DFT results

At the DFT-r2SCAN level, the (121) surface of Y4NiTe3 (P2/c) (remark: on (121), N next to Y, H to Ni and Y) shows a DFT-r2SCAN reaction barrier for NH<sub>3</sub> dissociation from the adsorbed molecular precursor of 0.69 eV, a r2SCAN transition-state energy for NH<sub>3</sub> dissociation of -0.41 eV and a r2SCAN energy of NH<sub>3</sub> fragments coadsorbed on neighboring sites of -1.71 eV.